[r2SCAN with the gap of HSE06, with independent particles] Ba3SeO6 [R-3], gap: HSE06: 193 nm refractive index (RI) of the film = 2.30, extinction coefficient κ of the film at a wavelength of 193 nm = 0.33
[r²SCAN] intermetallic Pd₅Ag₄ [I4/mmm]: shear elastic modulus = 46 GPa, elastic modulus (E) = 126 GPa
[r²SCAN] intermetallic LaPdHg [P6̄2m]: theoretical density = 10.38 g/cc, E_compound − E_competing phases = -20 meV/atom, cohesive energy = 3.62 eV per atom, total DOS at the Fermi energy = 0.70 per eV per atom
[PBEsol, with independent particles] CoNiSi₄ (cobalt nickel silicide) [R3̄m], gap: HSE06, wavelength: 365, period: 100, width: 30, height: 150: 365 nm refractive index (RI) of the film = 3.21, extinction coefficient κ of the film at a wavelength of 365 nm = 2.21